Calculated properties

At the HSE12s+SOC level, a (11-20) film of TiTaZnC (about 9 Å thick (on the ordered crystal's own axes), with Al for the outermost Ti) shows a work function of 4.08 eV. At the DFT-PBEsol level, Ni3RuY4(110) (space group #123) (7.1 Å film) shows a work function of 3.50 eV. According to DFT (LDA), Mn2Te3(10-11) (space group #193) (4.0 Å film) has a work function of 4.89 eV. At the DFT (r2SCAN) level, Ir2TaTi(110) (space group #123) (6.1 Å film) shows a work function of 4.55 eV. According to OFR2, Pd3Ca2(100) (space group #127) (14.0 Å film) has a work function of 3.18 eV. According to DFT-PBEsol, CrN(11-20) (space group #194) (5.3 Å film) has a work function of 4.53 eV. According to HSE12s, a (101)-oriented slab of ZnRh5 (about 10 Å thick ({331} on the underlying cubic axes), with Ir for the outermost Rh) has a work function of 4.94 eV. At the DFT (r2SCAN) level, a (110) film of Ti2CO (about 8 Å thick, with V for the outermost Ti) (remark: doubtful) shows a work function of 4.18 eV. According to vdW-DF3-opt1, a (001)-oriented slab of AlPd2 (about 15 Å thick, with Ag for the outermost Pd) has a work function of 4.61 eV. At the OFR2 level, Au2Pd8Te(110) (space group #12) (11.6 Å film) shows a work function of 4.82 eV. At the DFT (r2SCAN) level, a (001)-oriented slab of CoLaGe2 (about 8 Å thick, with Fe for the outermost Co) (remark: doubtful) shows a work function of 3.74 eV. According to HSE12s, Ga4NiRu2La(10-10) (space group #166) (4.8 Å film) has a work function of 4.18 eV.